{"compound": "MnPd₄", "space_group": "No. 2", "method": "SCAN+rVV10", "electronic density of states near the Fermi level (within about 0.4 eV) [states/eV per atom]": 0.987, "highest spin magnetic moment among all atomic sites [μ_B]": 4.180}
{"compound": "BaZnGa2Ge", "space_group": "I-4m2", "method": "PET-MAD-S 1.6 (machine-learned potential)", "GH [GPa]": 28.12, "Young's modulus E in the Hill approximation [GPa]": 71.57, "elastic tensor component C11 [GPa]": 75.93, "elastic tensor component C12 [GPa]": 42.53, "elastic tensor component C13 [GPa]": 37.00, "elastic tensor component C33 [GPa]": 87.21}
{"compound": "La4Zn3", "space_group": "R-3", "method": "r²SCAN", "E_form [eV/atom]": -0.24}
{"compound": "NpCl₃", "space_group": "No. 176", "system": "[0001] axis strained uniaxially by +1.5%", "method": "GGA-PBEsol", "highest spin magnetic moment among all atomic sites [μ_B]": 3.933, "E(ε) − E(0) [meV atom⁻¹]": 0.674, "uniaxial stress σ (positive in tension) [GPa]": 0.634}